Calculations on amorphous Ge–Te–S (50 at.% Ge, 23 at.% Te and 27 at.% S) with r²SCAN+rVV10 (remark: a learned potential made the glass; this method failed its lab check; its conductivities tend to be low) yield a Allen-Feldman thermal conductivity at 300 K of 0.194 W/(m K) and a thermal diffusivity at 300 K of 0.133 mm²/s.